First-principles data

compound	symmetry	system	theory	remark	largest atomic spin magnetic moment [μ_B]	measured
WMoS4	-	In substituting for Mo in a sheet, under +1% of biaxial strain in its plane, 16.7% In	PBE	-	0.348	-
VSnO4	No. 65	(100) surface, 6.5 Å thick	PBEsol	-	0.731	-
Mg2FeNiF8	No. 71	-	LDA+U	-	3.639	-
Hf3SnO8	No. 71	neutral vacant Hf site (Va_{Hf}) (site 2 of 2), 24 atoms/cell	r2SCAN	-	0.666	-
CoRu	No. 123	-	PBE	doubtful	0.431	-
Fe4Co	No. 139	(001) surface, 21.1 Å thick	PBEsol	-	2.883	-
AgCrZrSe4	No. 10	-	r2SCAN	-	2.903	-
MnZn4Se5	No. 160	(11-20) surface, 8.2 Å thick	AM05	-	4.698	-
CdCoBr4	-	atomically thin sheet	PBE	-	2.468	-
cubic BZO	-	substitutional N on the O site (N_{O}), 4.17% N substitution	PBEsol	doubtful	0.432	-
CdMnCl4	-	atomically thin sheet	WC	-	4.375	-
sodium iridate	No. 12	substitutional Al on the Ir site (Al_{Ir}), 25% Al substitution	PBEsol	-	0.692	-
CsRbCl2	P4/mmm	S substituting for Cl, 1 in 16	PBEsol	doubtful	0.488	-
β-TiCl3	P63/mcm	neutral Cl interstitial, 24-atom cell	LDA	-	0.000	-
HfGeTe4	No. 36	neutral native Ge interstitial (Ge_{i}), 36 atoms/cell	PBE	-	0.000	-
chromium trifluoride	No. 167	-	LDA	-	2.706	ordered moment = 3 μB (for Cr, 4.2 K)